Simulation summary

Formula; System; Method; Remark; Thermochemical threshold energy at 0 K [eV]
gas-phase dissociative ionization e⁻ + tBuCHO → tBu + HCO⁺ + 2 e⁻; parent molecule: 2,2-dimethylpropanal; ωB97M-V//ωB97X-D3(BJ); -; 11.59
the gas-phase ion-pair formation e⁻ + CoCl2(PH3) → CoCl2⁻ + PH3⁺ + e⁻; -; ωB97M-V//ωB97X-D3(BJ); not checked against measurements; 7.94